Simulation summary

At the DFT-r2SCAN level, dibismuth tetroxide (BiO2) (I4_1/amd, no. 141) shows a formation energy of -0.98 eV per atom.